Calculated properties

r2SCAN with HSE06 band edges predicts that the Pd_La defect in cubic La₂O₃ (on the 8a site with 6 O neighbours at a mean 2.45 Å) (remark: less sure for a partly filled d or f shell; r2SCAN misplaces the host's 4f levels; the host's gap may be too narrow) has a transition level above valence band (+2/+1) of 0.62 eV and a transition level below conduction band (+2/+1) of 4.30 eV.
HSE06 gives the Mnᵢ–Au_Si pair in Si (net spin 3 μB at charge +1 and 4 μB at charge 0) (remark: may be a broken-symmetry spin state) a transition level above valence band (+1/0) of 0.46 eV and a transition level below conduction band (+1/0) of 0.68 eV.
G0W0@r2SCAN + r2SCAN+rVV10 relaxation energies predicts that interstitial Si in zinc-blende CdTe in F-43m (remark: a lower state may be missing; spin-orbit coupling matters here, and is left out; not converged with the cell's size; not checked against measurements) has a transition level above valence band (+2/0) of 1.21 eV.
HSE06 predicts that Hg on Sn's site in rutile SnO2 in P42/mnm (net spin 1 μB at charge +1 and 2 μB at charge 0) has a transition level above valence band (+1/0) of 0.57 eV and a transition level below conduction band (+1/0) of 2.29 eV.